First-principles data

Compound, Symmetry, Case, Functional, Remark, E_f [eV]
Cl12Cs4GeTi, No. 166, "neutral oxygen at an interstitial site (O_i), 36-atom cell, from the pure elements", LDA, doubtful: it includes the strain energy of another functional's geometry, -0.37
rh-diindium trioxide, -, "neutral hydrogen at an interstitial site (H_i), 40-atom cell, O-rich", PBEsol, -, 0.46